r²SCAN+rVV10 predicts that Ba3SeF3 [R-3] has a bulk-to-shear modulus ratio of 1.96, a longitudinal wave speed cL of 3.84 km/s, a transverse speed of sound of 2.12 km/s, a Debye sound velocity vD of 2.36 km/s, a ΘD of 233 K and a κL,min of 0.49 W/(m·K).

r2SCAN gives orthorhombic ordered Sr0.25Ca0.75S [Cmmm] a bulk-to-shear modulus ratio of 1.45, a longitudinal wave speed cL of 6.26 km/s, a transverse speed of sound of 3.75 km/s, a Debye sound velocity vD of 4.15 km/s, a ΘD of 427 K and a κL,min of 0.91 W/(m·K).